zircon-type ScVO4 [I41/amd] (bands: hse06, direction: fastest, kelvin: 600, field: 100, length: 50, height: 0.3) was studied in ensemble Monte Carlo (on r2SCAN's valleys corrected by HSE06, with an input set by hand) (remark: with an input chosen by hand), where its drift velocity of electrons at 600 K in an electric field of 100 kV/cm equals 0.09 10⁷ cm/s, its ensemble-averaged electron energy at a field of 100 kV/cm and a lattice temperature of 600 K equals 0.131 eV, its mean electron velocity over the first 50 nm of travel (E = 100 kV/cm, T = 600 K) equals 0.09 10⁷ cm/s and its μe along the field (Monte Carlo, 600 K) equals 9 cm²/Vs.
Within ensemble Monte Carlo (on r2SCAN's valleys corrected by HSE06), Ga3AlP4 [I-42m, No. 121] is found to have a drift velocity of electrons at 600 K in an electric field of 100 kV/cm of 0.65 10⁷ cm/s.